DFT (PBEsol) run on RhCoCuAl3 in C2, #5 finished: electronic density of states near the Fermi level (within about 0.4 eV) = 0.463 states/eV per atom
MVS run on CuPtF6 in R-3 finished: electronic density of states near the Fermi level (within about 0.4 eV) = 0.349 states/eV per atom, spin polarization near the Fermi level = -99.84 %, largest local spin magnetic moment μ_spin = 0.814 Bohr magnetons